We ran r2SCAN on orthorhombic RuAs (space group Pnma) and found that its density is 9.60 g cm⁻³, its E<sub>compound</sub> − E<sub>competing</sub> phases is 32 meV per atom, its cohesive energy of the solid is 4.89 eV atom⁻¹ and its electronic DOS g(E<sub>F</sub>) is 0.18 per eV per atom.
We ran r2SCAN on orthorhombic Na<sub>3</sub>PO<sub>4</sub> (space group Pnma) and found that its density is 2.80 g cm⁻³, its E<sub>compound</sub> − E<sub>competing</sub> phases is 27 meV per atom and its cohesive energy of the solid is 4.59 eV atom⁻¹. Experimentally, Na3PO4 (P-421c) has a cohesive energy of 3550.7 kJ/mol (298 K).
When K (space group P63/mmc) is calculated with r2SCAN, the density is 0.82 g cm⁻³, the E<sub>compound</sub> − E<sub>competing</sub> phases is 30 meV per atom, the cohesive energy of the solid is 0.82 eV atom⁻¹ and the electronic DOS g(E<sub>F</sub>) is 0.84 per eV per atom. In experiments on K (Im-3m), the density is 862 kg/m³ (293 K) and the cohesive energy is 0.941 eV per atom (0 K).
We ran PBE on Fe2CoRh (space group Fm-3m) and found that its density is 8.99 g cm⁻³, its E<sub>compound</sub> − E<sub>competing</sub> phases is 45 meV per atom, its cohesive energy of the solid is 5.16 eV atom⁻¹ and its electronic DOS g(E<sub>F</sub>) is 0.96 per eV per atom.
We ran r2SCAN on beta-tin-type InSb (space group I-4m2) and found that its density is 7.11 g cm⁻³, its E<sub>compound</sub> − E<sub>competing</sub> phases is 215 meV per atom and its electronic DOS g(E<sub>F</sub>) is 0.39 per eV per atom. Experimentally, InSb (F-43m) has a density of 5.77 g/cm³ (300 K).
When rhombohedral KNa<sub>3</sub>Mg<sub>4</sub>(BO<sub>3</sub>)<sub>4</sub> (space group R3) is calculated with r2SCAN, the density is 2.57 g cm⁻³, the E<sub>compound</sub> − E<sub>competing</sub> phases is 20 meV per atom and the cohesive energy of the solid is 5.51 eV atom⁻¹.
When rhombohedral AlSiTe<sub>3</sub> (space group R-3) is calculated with r2SCAN, the density is 4.78 g cm⁻³ and the cohesive energy of the solid is 3.35 eV atom⁻¹.
When cubic Na<sub>2</sub>TlBi (space group Fm-3m) is calculated with r2SCAN, the density is 6.82 g cm⁻³ and the cohesive energy of the solid is 2.01 eV atom⁻¹.
When monoclinic KCu<sub>3</sub>Se<sub>2</sub> (space group C2/m) is calculated with r2SCAN+rVV10, the density is 5.45 g cm⁻³ and the cohesive energy of the solid is 3.61 eV atom⁻¹.
We ran r2SCAN on rhombohedral Li<sub>2</sub>ZnGa<sub>2</sub> (space group R-3m) and found that its density is 4.83 g cm⁻³, its cohesive energy of the solid is 2.27 eV atom⁻¹ and its electronic DOS g(E<sub>F</sub>) is 0.26 per eV per atom.
We ran r2SCAN on Mg2InGa (space group P4/mmm) and found that its density is 4.69 g cm⁻³, its E<sub>compound</sub> − E<sub>competing</sub> phases is 20 meV per atom, its cohesive energy of the solid is 2.30 eV atom⁻¹ and its electronic DOS g(E<sub>F</sub>) is 0.36 per eV per atom.
When orthorhombic Ga<sub>2</sub>SiAs<sub>2</sub> (space group Imm2) is calculated with r2SCAN, the density is 4.75 g cm⁻³, the E<sub>compound</sub> − E<sub>competing</sub> phases is 38 meV per atom and the cohesive energy of the solid is 3.54 eV atom⁻¹.
We ran r2SCAN on orthorhombic ordered Hf<sub>0.75</sub>Zr<sub>0.25</sub>H (space group Cmmm) and found that its density is 10.43 g cm⁻³, its E<sub>compound</sub> − E<sub>competing</sub> phases is 5 meV per atom, its cohesive energy of the solid is 4.72 eV atom⁻¹ and its electronic DOS g(E<sub>F</sub>) is 0.37 per eV per atom.
When orthorhombic InSnSeCl (space group Cmcm) is calculated with vdW-DF3-opt2, the density is 5.17 g cm⁻³ and the E<sub>compound</sub> − E<sub>competing</sub> phases is 24 meV per atom.
We ran r2SCAN on tetragonal NaPb<sub>7</sub>S<sub>8</sub> (space group P4/mmm) and found that its density is 6.98 g cm⁻³, its E<sub>compound</sub> − E<sub>competing</sub> phases is 9 meV per atom, its cohesive energy of the solid is 3.48 eV atom⁻¹ and its electronic DOS g(E<sub>F</sub>) is 0.33 per eV per atom.
When monoclinic La<sub>4</sub>Pt<sub>2</sub>Au (space group C2/c) is calculated with r2SCAN, the density is 9.47 g cm⁻³, the E<sub>compound</sub> − E<sub>competing</sub> phases is 23 meV per atom, the cohesive energy of the solid is 5.35 eV atom⁻¹ and the electronic DOS g(E<sub>F</sub>) is 1.07 per eV per atom.
We ran r2SCAN on ThCoAsN (space group P4/nmm) and found that its density is 9.23 g cm⁻³, its E<sub>compound</sub> − E<sub>competing</sub> phases is -68 meV per atom, its cohesive energy of the solid is 5.81 eV atom⁻¹ and its electronic DOS g(E<sub>F</sub>) is 0.25 per eV per atom.
We ran r2SCAN+rVV10 on tetragonal Cs<sub>2</sub>CrSnCl<sub>6</sub> (space group I4/mmm) and found that its density is 3.71 g cm⁻³, its E<sub>compound</sub> − E<sub>competing</sub> phases is 52 meV per atom and its cohesive energy of the solid is 3.45 eV atom⁻¹.
When cubic SrCd (space group Pm-3m) is calculated with r2SCAN, the density is 5.03 g cm⁻³, the E<sub>compound</sub> − E<sub>competing</sub> phases is -15 meV per atom, the cohesive energy of the solid is 1.77 eV atom⁻¹ and the electronic DOS g(E<sub>F</sub>) is 0.69 per eV per atom.
When KSrP (space group Pnma) is calculated with r2SCAN+rVV10, the density is 2.78 g cm⁻³, the E<sub>compound</sub> − E<sub>competing</sub> phases is -53 meV per atom and the cohesive energy of the solid is 3.07 eV atom⁻¹.
When orthorhombic PtSiS (space group Pmn2<sub>1</sub>) is calculated with r2SCAN, the density is 8.42 g cm⁻³, the E<sub>compound</sub> − E<sub>competing</sub> phases is 39 meV per atom and the cohesive energy of the solid is 5.21 eV atom⁻¹.
When tetragonal RbCl<sub>3</sub> (space group I4/mcm) is calculated with r2SCAN+rVV10, the density is 2.66 g cm⁻³, the E<sub>compound</sub> − E<sub>competing</sub> phases is 34 meV per atom and the cohesive energy of the solid is 2.46 eV atom⁻¹.
When cubic BaSn (space group Pm-3m) is calculated with r2SCAN, the density is 5.57 g cm⁻³, the E<sub>compound</sub> − E<sub>competing</sub> phases is 229 meV per atom, the cohesive energy of the solid is 3.27 eV atom⁻¹ and the electronic DOS g(E<sub>F</sub>) is 0.62 per eV per atom.
When BiAsTeSe2 (space group P3m1) is calculated with r2SCAN+D4, the density is 6.68 g cm⁻³.
We ran r2SCAN+rVV10 on Lu2PBr2 (space group P-3m1) and found that its density is 7.14 g cm⁻³, its E<sub>compound</sub> − E<sub>competing</sub> phases is -94 meV per atom, its cohesive energy of the solid is 5.06 eV atom⁻¹ and its electronic DOS g(E<sub>F</sub>) is 0.22 per eV per atom.
We ran r2SCAN on hexagonal ScAl<sub>4</sub>B (space group P6/mmm) and found that its density is 2.91 g cm⁻³, its cohesive energy of the solid is 4.17 eV atom⁻¹ and its electronic DOS g(E<sub>F</sub>) is 0.419 per eV per atom.
We ran r2SCAN on tetragonal SrCu<sub>2</sub>Ga<sub>2</sub> (space group I4/mmm) and found that its density is 6.25 g cm⁻³, its E<sub>compound</sub> − E<sub>competing</sub> phases is 87 meV per atom, its cohesive energy of the solid is 3.33 eV atom⁻¹ and its electronic DOS g(E<sub>F</sub>) is 0.44 per eV per atom.
We ran r2SCAN on monoclinic KNO (space group P2<sub>1</sub>/c) and found that its density is 2.45 g cm⁻³, its E<sub>compound</sub> − E<sub>competing</sub> phases is 14 meV per atom and its cohesive energy of the solid is 3.68 eV atom⁻¹.
We ran r2SCAN+rVV10 on rhombohedral BaBiPo<sub>8</sub> (space group R-3m) and found that its density is 8.73 g cm⁻³, its E<sub>compound</sub> − E<sub>competing</sub> phases is 125 meV per atom, its cohesive energy of the solid is 2.74 eV atom⁻¹ and its electronic DOS g(E<sub>F</sub>) is 0.34 per eV per atom.
We ran r2SCAN on α-LiMgP and found that its density is 1.93 g cm⁻³, its E<sub>compound</sub> − E<sub>competing</sub> phases is -89 meV per atom and its cohesive energy of the solid is 3.13 eV atom⁻¹.
When cubic LiGa<sub>2</sub> (space group F-43m) is calculated with r2SCAN, the density is 4.56 g cm⁻³, the cohesive energy of the solid is 2.65 eV atom⁻¹ and the electronic DOS g(E<sub>F</sub>) is 0.333 per eV per atom.
We ran r2SCAN on Ca2Mg2Hg (space group I4/mmm) and found that its density is 3.98 g cm⁻³, its E<sub>compound</sub> − E<sub>competing</sub> phases is 33 meV per atom, its cohesive energy of the solid is 1.90 eV atom⁻¹ and its electronic DOS g(E<sub>F</sub>) is 0.53 per eV per atom.